Compound, Symmetry, System, Functional, Result
α-quartz SiO2, -, "F_O, q = +1, point group C1", HSE06 at r²SCAN's lattice, ⟨d(F–Si)⟩ over 2 Si neighbors of the defect F 1.749 Å
diamond cubic Si, Fd-3m, "Ge on Si's site next to interstitial F, charge +1, C1 but nearly Cs symmetry", DFT-r2SCAN, "average F–Si bond length (2 bonds of the defect F, 64-site supercell, single k-point) 1.741 Å; total spin magnetic moment 0 Bohr magnetons"